RbHTe (R3m) | PBEsol | calculated band gap 2.35 eV
Lu3Pd3SbAs2 (P-62m) | PBEsol | calculated band gap 0.00 eV